Within DFT-PBEsol, a (001)-oriented film of YbPdZn (~8 Å thick, outermost Yb replaced by Y) is found to have a mean nearest-neighbour distance of 2.657 angstrom, a vertical height h between the lowest and highest atoms of 6.564 angstrom and a nearest-neighbor distance between a substituted site and the rest of the film of 2.769 angstrom.
Within DFT-HSE06, the (11-20) facet of InAl3P3Sb [R3m] (thickness t = 6.1 Å) is found to have a mean nearest-neighbour distance of 2.402 angstrom, a film thickness (nucleus to nucleus) of 4.929 angstrom and a minimum distance between any two atoms of 2.314 angstrom.
The (100) surface of CsSrCl3 [P4/mbm] (15.5 Å film) was studied in DFT-HSE06, where its mean nearest-neighbour distance equals 2.972 angstrom, its film thickness (nucleus to nucleus) equals 14.66 angstrom and its minimum distance between any two atoms equals 2.750 angstrom.
The (100) facet of Pd5Cu2Sb [I4/mmm] (thickness t = 6.1 Å) was studied in DFT-r2SCAN, where its mean nearest-neighbour distance equals 2.598 angstrom, its film thickness (nucleus to nucleus) equals 4.125 angstrom and its minimum distance between any two atoms equals 2.515 angstrom.
Within DFT-PBEsol, the (010) facet of InSbTe4 [C2/m] (thickness t = 8.6 Å) is found to have a mean nearest-neighbour distance of 2.846 angstrom, a film thickness (nucleus to nucleus) of 7.663 angstrom and a minimum distance between any two atoms of 2.792 angstrom.
Within DFT-r2SCAN, the (110) surface of YbHg [Pm-3m] (13.0 Å film) is found to have a mean nearest-neighbour distance of 3.168 angstrom, a film thickness (nucleus to nucleus) of 10.45 angstrom and a minimum distance between any two atoms of 3.141 angstrom.
A (110)-oriented film of ScAg8Zn2 (thickness t ≈ 8 Å (ordered-cell indices), Cu substitution at the outermost Ag sites) was studied in DFT-PBEsol, where its mean nearest-neighbour distance equals 2.662 angstrom, its vertical height h between the lowest and highest atoms equals 6.672 angstrom and its nearest-neighbor distance between a substituted site and the rest of the film equals 2.510 angstrom.
Within DFT-HSE06, the (100) surface of Pb3Sn2SeTe4 [Imm2] (8.9 Å film) is found to have a mean nearest-neighbour distance of 2.939 angstrom, a film thickness (nucleus to nucleus) of 6.921 angstrom and a minimum distance between any two atoms of 2.728 angstrom.
Within DFT-r2SCAN, the (100) facet of FePtNi2 [I-4m2] (thickness t = 5.4 Å) is found to have a mean nearest-neighbour distance of 2.538 angstrom, a film thickness (nucleus to nucleus) of 3.626 angstrom and a minimum distance between any two atoms of 2.523 angstrom.
Within DFT-PBEsol, the (001) facet of Cs2PuO2Cl4 [C2/m] (thickness t = 5.9 Å) is found to have a mean nearest-neighbour distance of 2.482 angstrom and a film thickness (nucleus to nucleus) of 3.092 angstrom.
The (001) surface of Cr2ZrS4 [C2/m] (5.4 Å film) was studied in DFT-PBEsol, where its mean nearest-neighbour distance equals 2.353 angstrom, its film thickness (nucleus to nucleus) equals 3.066 angstrom and its minimum distance between any two atoms equals 2.261 angstrom.
The (100) facet of Cs2CuAuCl2Br4 [I4/mmm] (thickness t = 7.5 Å) was studied in DFT-HSE06, where its mean nearest-neighbour distance equals 2.590 angstrom, its film thickness (nucleus to nucleus) equals 7.399 angstrom and its minimum distance between any two atoms equals 2.121 angstrom.
Within DFT-PBEsol, the (110) surface of ScTa4Fe5 [P4/mmm] (6.4 Å film) is found to have a mean nearest-neighbour distance of 2.511 angstrom, a film thickness (nucleus to nucleus) of 4.723 angstrom and a minimum distance between any two atoms of 2.396 angstrom.
The (001) facet of Co8Ga [I4/mmm] (thickness t = 5.2 Å) was studied in DFT-PBEsol, where its mean nearest-neighbour distance equals 2.405 angstrom, its film thickness (nucleus to nucleus) equals 3.675 angstrom and its minimum distance between any two atoms equals 2.389 angstrom.
A (110) film of PdNi4 (about 8 Å thick ({210} on the underlying cubic axes), with Fe for the outermost Ni) was studied in DFT-PBEsol, where its mean nearest-neighbour distance equals 2.395 angstrom, its vertical height h between the lowest and highest atoms equals 6.967 angstrom and its nearest-neighbor distance between a substituted site and the rest of the film equals 2.336 angstrom.
Within r2SCAN+D3(BJ), a free-standing 2D crystal of HfTeSe4 [C2/m] (1-layer-thick film) is found to have a mean nearest-neighbour distance of 2.701 angstrom, a vertical height h between the lowest and highest atoms of 3.188 angstrom, a cell parameter a of 3.841 angstrom and a lattice parameter b of 6.789 angstrom.
The (001) facet of FePSe [P2_1/c] (thickness t = 10.6 Å) was studied in DFT-r2SCAN, where its mean nearest-neighbour distance equals 2.209 angstrom, its film thickness (nucleus to nucleus) equals 8.950 angstrom and its minimum distance between any two atoms equals 2.115 angstrom.
The (100) surface of Fe5Rh [C2/m] (12.9 Å film) was studied in DFT-r2SCAN, where its mean nearest-neighbour distance equals 2.478 angstrom, its film thickness (nucleus to nucleus) equals 11.59 angstrom and its minimum distance between any two atoms equals 2.421 angstrom.
The (11-20) facet of Ca4N2BrI [R-3m] (thickness t = 5.6 Å) was studied in DFT-HSE06, where its mean nearest-neighbour distance equals 2.507 angstrom, its film thickness (nucleus to nucleus) equals 4.973 angstrom and its minimum distance between any two atoms equals 2.176 angstrom.
Within DFT-r2SCAN, the (010) facet of Y3Sn7 [Cmmm] (thickness t = 13.1 Å) is found to have a mean nearest-neighbour distance of 3.133 angstrom, a film thickness (nucleus to nucleus) of 11.24 angstrom and a minimum distance between any two atoms of 3.117 angstrom.
The (010) surface of Fe2Nb2O7 [C2/m] (4.0 Å film) was studied in DFT-r2SCAN, where its mean nearest-neighbour distance equals 1.898 angstrom, its film thickness (nucleus to nucleus) equals 2.911 angstrom and its minimum distance between any two atoms equals 1.829 angstrom.
Within DFT-r2SCAN, the (110) facet of NbN [I4_1md] (thickness t = 7.1 Å) is found to have a mean nearest-neighbour distance of 2.135 angstrom, a film thickness (nucleus to nucleus) of 6.045 angstrom and a minimum distance between any two atoms of 2.100 angstrom.
The (001) facet of NbMoSi [Pnma] (thickness t = 4.0 Å) was studied in DFT-r2SCAN, where its mean nearest-neighbour distance equals 2.551 angstrom, its film thickness (nucleus to nucleus) equals 2.470 angstrom and its minimum distance between any two atoms equals 2.506 angstrom.
The (001) facet of TiAl8 [I4/mmm] (thickness t = 3.9 Å) was studied in DFT-r2SCAN, where its mean nearest-neighbour distance equals 2.747 angstrom, its film thickness (nucleus to nucleus) equals 2.221 angstrom and its minimum distance between any two atoms equals 2.731 angstrom.